Computed values

Crystal & Space group & Case & Theory & Remark & Overall reaction energy per atom removed [eV] \\
\hline
HfF$_4$ (100) surface & - & reaction Hf* + 4 F* + Ga(NMe2)3(g) → Hf vacancy + HfF3(NMe2)(g) + GaF(NMe2)2(g) at a top Hf atom (originally bonded to 6 F), 1.52 nm² cell & ωB97M-V//r²SCAN+rVV10 & r2SCAN+rVV10 missed its lab check on which materials etch & 4.08 \\
amorphous AlOF (a-AlOF) & - & reaction Al* + 3 F* + Hacac(g) → Al vacancy + AlF2(acac)(g) + HF(g) at a top Al atom (originally bonded to 4 F and 2 O), in a rebuilt form of the surface, 1.39 nm² cell & rev-vdW-DF2//r²SCAN+rVV10 & r2SCAN+rVV10 missed its lab check on which materials etch; one site of one small amorphous model & 3.63 \\
CoCl$_2$ (bulk) & R-3m & etch reaction CoCl2(s) + CO(g) → CoCl2(CO)(g) & HSE06-D3(BJ)//r²SCAN+rVV10 & only r2SCAN+rVV10 has a lab check's verdict; another spin state is close in energy & 2.28 \\
fluorinated α-Al$_2$O$_3$(0001) with 10.2 F/nm² & - & reaction Al* + 3 F* + SiH4(g) → Al vacancy + AlHF2(g) + SiH3F(g) at a top Al atom (originally bonded to 3 F and 3 O), in a rebuilt form of the surface, 1.37 nm² cell & HSE06-D3(BJ)//r²SCAN+rVV10 & r2SCAN+rVV10 missed its lab check on which materials etch; the starting site has a lower form; the surface has many rebuilt forms, and lower ones may exist & 4.98 \\